Al$_4$Sb$_3$As in P-43m, cubic, Ru at an interstitial site (Ru$_\text{i}$), alloy with ordered site occupancies | r2SCAN+rVV10 (remark: the spin is unsure; a lower state may be missing) | local moment on the Ru atom (charge -1, in its PAW sphere) 0.79 μB